Calculated properties

Within the study of a defect (r²SCAN, against HSE06's band edges), interstitial Ru in AlNdSrGeO6 [P4_2/m, no. 84] is found to have a defect formation energy at mid-gap under the most favorable growth conditions of 8.11 eV and a Ru_i formation energy (EF at midgap, elemental Ru reference) of 8.11 eV.